{"formula": "ruthenium", "sg": "P63/mmc, hexagonal", "case": "fully relaxed (11-20)[0001] shear deformation", "xc": "r²SCAN", "remark": "past the first instability in r2SCAN", "distance between the Ru-Ru neighbours that the load stretches most (at 14% shear strain) [Å]": 2.837, "distance between the Ru-Ru neighbours that the load stretches most (at 17.5% shear strain) [Å]": 2.903, "distance between the Ru-Ru neighbours that the load stretches most (at 19.2% shear strain) [Å]": 2.940, "distance between the Ru-Ru neighbours that the load stretches most (at 21% shear strain) [Å]": 2.981}